Calculated properties

According to DFT (r2SCAN), the (122) surface of Rh2ZrSi (Pnma) has a work function φ of 4.36 eV.
At the DFT (r2SCAN) level, the (001) surface of Pr$_{3}$Mo$_{2}$N$_{6}$ (I4/mmm, #139) shows a work function φ of 1.89 eV.
At the DFT (r2SCAN) level, the (102) surface of V$_{12}$CrSi$_{3}$ (Pmmm, #47) shows a work function φ of 3.96 eV.
At the DFT (r2SCAN) level, the (111) surface of HfVSi (P4/nmm, #129) shows a work function φ of 4.41 eV.
According to r²SCAN+rVV10, the (10-14) surface of AuBi$_{3}$ (R-3m, #166) has a work function φ of 4.27 eV.
At the DFT (r2SCAN) level, the (114) surface of Sc$_{2}$GaSn$_{3}$ (I4$_{1}$/amd, #141) shows a work function φ of 4.02 eV.
According to DFT (r2SCAN), the (201) surface of YbNi$_{4}$P$_{2}$ (P4$_{2}$/mnm, #136) (non-spin-polarized) has a work function φ of 4.09 eV.
At the r²SCAN+rVV10 level, the (112) surface of Li$_{3}$Cd$_{2}$In$_{3}$ (Immm, #71) shows a work function φ of 3.86 eV.
According to r²SCAN+rVV10, the (21-31) surface of Bi3OTe3 (P63/m) has a work function φ of 3.74 eV.
At the r²SCAN+rVV10 level, the (10-1) surface of Ta$_{2}$S$_{3}$ (P2$_{1}$/m, #11) shows a work function φ of 4.62 eV.
At the DFT (r2SCAN) level, the (0001) surface of La2Sc2O (P-3m1) shows a work function φ of 2.88 eV.
According to DFT (r2SCAN), the (121) surface of FeCo$_{2}$B (Pnma, #62) has a work function φ of 4.77 eV.
According to DFT (r2SCAN), the (011) surface of Sc$_{6}$MgIr$_{5}$ (Immm, #71) has a work function φ of 3.23 eV.
According to DFT (r2SCAN), the (10-14) surface of ScZrN2 (R-3m) has a work function φ of 2.05 eV.
At the DFT (r2SCAN) level, the (211) surface of Mo$_{2}$MnB$_{2}$ (P4/mbm, #127) shows a work function φ of 4.39 eV.
According to r²SCAN+rVV10, the (102) surface of BiZr$_{2}$O$_{2}$ (I4/mmm, #139) has a work function φ of 3.69 eV.
According to DFT (r2SCAN), the (011) surface of ScNiCu (Cmcm, #63) (non-spin-polarized) has a work function φ of 3.65 eV.
At the r²SCAN+rVV10 level, the (130) surface of Hg$_{5}$Pb (Pmmn, #59) shows a work function φ of 4.12 eV.
According to DFT (r2SCAN), the (112) surface of Y$_{4}$MgAg$_{3}$ (Pmmm, #47) has a work function φ of 3.46 eV.
At the DFT (r2SCAN) level, the (101) surface of Sc$_{2}$Pt$_{4}$Al$_{3}$ (Cmce, #64) shows a work function φ of 4.55 eV.
According to DFT (r2SCAN), the (30-31) surface of Fe$_{3}$InSn$_{2}$ (P6/mmm, #191) has a work function φ of 4.29 eV.
At the DFT (r2SCAN) level, the (210) surface of B2 ruthenium monoaluminide shows a work function φ of 4.33 eV.
According to DFT (r2SCAN), the (51-1) surface of Fe$_{2}$Ni$_{5}$ (C2/c, #15) has a work function φ of 4.78 eV.
According to DFT (r2SCAN), the (221) surface of HfRe (Pm-3m, #221) has a work function φ of 4.19 eV.